With PBEsol, we obtain for random substitution of tantalum by hafnium in elemental tantalum (Ta) in Im-3m, cubic (concentration of 12.0 per 100 host sites) a typical distance from Hf to the nearest Hf of 3.10 Å, a typical distance from Hf to the nearest Ta of 2.87 Å and a typical distance from Ta to the nearest Ta of 2.80 Å.